Simulation summary

With DFT-r2SCAN, we obtain for MgNi2P2 (I4/mmm) a mean Bader basin volume (Mg) of 5.8 Å³, a mean Bader basin volume (Ni) of 12.3 Å³ and a mean Bader basin volume (P) of 17.5 Å³.
With r2SCAN+rVV10, we obtain for tetragonal CsSnI3 a mean Bader basin volume (Cs) of 43.8 Å³, a mean Bader basin volume (Sn) of 24.1 Å³ and a mean Bader basin volume (I) of 53.2 Å³.
With DFT-r2SCAN, we obtain for Mg3MnAu4 (P4/mmm) a mean Bader basin volume (Mg) of 5.7 Å³, a mean Bader basin volume (Mn) of 11.5 Å³ and a mean Bader basin volume (Au) of 27.4 Å³.
With DFT-r2SCAN, we obtain for BaCrIO6 (P312) a mean Bader basin volume (Ba) of 25.9 Å³, a mean Bader basin volume (Cr) of 7.8 Å³, a mean Bader basin volume (I) of 8.7 Å³ and a mean Bader basin volume (O) of 15.2 Å³.
With DFT-r2SCAN, we obtain for FeMo2Se4 (P-1) a mean Bader basin volume (Fe) of 10.2 Å³, a mean Bader basin volume (Mo) of 13.6 Å³ and a mean Bader basin volume (Se) of 27.1 Å³.
Calculations on Ca2Si5N8 (Cc) with DFT-r2SCAN yield a mean Bader basin volume (Ca) of 13.0 Å³, a mean Bader basin volume (Si) of 3.2 Å³ and a mean Bader basin volume (N) of 17.3 Å³.
With DFT-r2SCAN, we obtain for Ge5Si11 (Cm) a mean Bader basin volume (Ge) of 22.9 Å³ and a mean Bader basin volume (Si) of 20.0 Å³.
With r2SCAN+U, we obtain for MnP4O12 (C2/c) a mean Bader basin volume (Mn) of 6.5 Å³, a mean Bader basin volume (P) of 2.9 Å³ and a mean Bader basin volume (O) of 15.8 Å³.
With DFT-r2SCAN, we obtain for CaMgIn2 (Pnma) a mean Bader basin volume (Ca) of 16.1 Å³, a mean Bader basin volume (Mg) of 10.1 Å³ and a mean Bader basin volume (In) of 38.9 Å³.
Calculations on K2Cu2SeS (Amm2) with r2SCAN+rVV10 yield a mean Bader basin volume (K) of 22.8 Å³, a mean Bader basin volume (Cu) of 19.9 Å³, a mean Bader basin volume (Se) of 42.1 Å³ and a mean Bader basin volume (S) of 38.2 Å³.
Calculations on MnFe2Ru (I4/mmm) with DFT-r2SCAN yield a mean Bader basin volume (Mn) of 10.9 Å³, a mean Bader basin volume (Fe) of 11.6 Å³ and a mean Bader basin volume (Ru) of 17.0 Å³.
Calculations on Sc2Mo4Ga3C3 (C2/c) with DFT-r2SCAN yield a mean Bader basin volume (Sc) of 10.8 Å³, a mean Bader basin volume (Mo) of 14.3 Å³, a mean Bader basin volume (Ga) of 19.0 Å³ and a mean Bader basin volume (C) of 10.8 Å³.
With DFT-r2SCAN, we obtain for Ru2TaIn (P4/mmm) a mean Bader basin volume (Ru) of 18.1 Å³, a mean Bader basin volume (Ta) of 12.7 Å³ and a mean Bader basin volume (In) of 15.5 Å³.
With DFT-r2SCAN, we obtain for YRhAl (P-62m) a mean Bader basin volume (Y) of 15.0 Å³, a mean Bader basin volume (Rh) of 29.9 Å³ and a mean Bader basin volume (Al) of 12.3 Å³.
With DFT-r2SCAN, we obtain for Cu3Al14S24 (Cm) a mean Bader basin volume (Cu) of 13.5 Å³, a mean Bader basin volume (Al) of 4.8 Å³ and a mean Bader basin volume (S) of 26.2 Å³.
With DFT-r2SCAN, we obtain for Nb2VSe4 (C2/m) a mean Bader basin volume (Nb) of 14.4 Å³, a mean Bader basin volume (V) of 11.3 Å³ and a mean Bader basin volume (Se) of 24.8 Å³.